{"compound": "ScF3(100) surface at a six-coordinate site", "system": "reaction Sc(NMe2)2* + F* + Ga(NMe2)3(g) → Sc(NMe2)3* + GaF(NMe2)2(g) at a top Sc atom (originally bonded to 6 F), 1.62 nm² supercell", "method": "HSE06-D3(BJ)//r2SCAN+rVV10", "remark": "not checked against measurements; a state may be metastable", "reaction energy of the ligand's uptake [eV]": 1.49}